Q: What does HSE06 ΔSCF on r²SCAN+rVV10 geometries give for an O atom (in a molecule with no bond to the surface; bonded to H and C; accepting an H bond from O, donating an H bond to O) of intact adsorbed EtOH on amorphous SiO2 surface at a coverage of 4.1 OH per nm² (adsorbed at a surface density of 0.69 × 10¹⁴ per cm²) (remark: its lab check passed, but had no case like this; one small patch, and a learned potential made the glass; the surface is metastable, as it has a lower form)?
A: The O 1s XPS peak position on a binding-energy scale zeroed at the adsorbate-free surface's vacuum level and calibrated with one measured line is 538.55 eV and the binding energy offset of the oxygen 1s photoemission peak from the substrate's own peak is 0.38 eV.